hexagonal MnCo₃ (P6₃/mmc), +1% (0001) biaxial strain
functional: r2SCAN meta-GGA
remark: doubtful
volume: 11.8 Å³ per atom

rhombohedral ordered CdSe₀.₈Te₀.₂ (R3m), +1% (112̄0) biaxial strain
functional: HSE06 hybrid DFT
volume: 30.5 Å³ per atom

BaLaAgSe3 (P21/m)
functional: r2SCAN meta-GGA
volume: 30.5 Å³ per atom

tetragonal AuSnBi (I4mm)
functional: r2SCAN+rVV10
volume: 24.8 Å³ per atom

trigonal Ga₂In₄P₅As (P3m1)
functional: r2SCAN meta-GGA
volume: 24.3 Å³ per atom

cubic Rh₇Ag (Fm3̄m)
functional: r2SCAN+D3(BJ)-ATM+SOC
volume: 14.0 Å³ per atom

trigonal Ti₂SnSe₆ (P3̄1m)
functional: r2SCAN+D3(BJ)
volume: 23.5 Å³ per atom

hexagonal Mg₃InN₃ (P6₃/mmc)
functional: GGA-PBEsol
volume: 14.5 Å³ per atom